First-principles data

Compound; Space group; Functional; Shear modulus [GPa]; Young's modulus [GPa]
LaMgZn₂; Fm3̄m; PBE; 30; 75
IO₄PTh; P2₁/c; r²SCAN+rVV10; 20; 48
As₂LuSc; R3̄m; r2SCAN; 62.4; 152
HfLiOsSb; F4̄3m; r2SCAN; 82; 210